Computed values

Formula	System	Theory	Remark	Result
bare Cu(111)	reaction RuCp2 → C10H9Ru* + H* (by C-H scission; RuCp2 = bis(cyclopentadienyl)ruthenium) at a full inhibitor layer of acetylacetone (enol) (bound by Hacac → C5H7O2* + ½ H2; 2.7 per nm²), 1.48 nm² cell	r²SCAN+rVV10	the inhibitors move aside, over an unknown barrier	transition-state C–H distance (reacting atoms) 1.64 Å; transition-state H–Cu distance (reacting atoms) 1.90 Å; transition-state C–Cu distance (reacting atoms) 2.01 Å
hydroxylated monoclinic HfO2(-111) surface (2.3 terminal OH/nm², 2.3 bridging OH/nm²)	C atom (in C13H17HfO; bonded to 3 C and Hf; one of 2 alike) of the adsorbed product of the step O-H* + Hf(MeCp)2Me(OMe) → O-Hf(MeCp)2(OMe)* + CH4, adsorption density 0.76 nm⁻²	r²SCAN on r²SCAN+rVV10 geometries	the product may have lower forms	initial-state Bader charge of C (no core hole) -0.13 e; Bader atomic charge q(C) in the core-hole final state, hole charge counted -1.27 e; ΔN_Bader of the adsorbate (core-hole state minus ground state, overestimates charge transfer) 0.15; CLS_max − CLS_min for C 1s over like atoms (initial state) 0.07 eV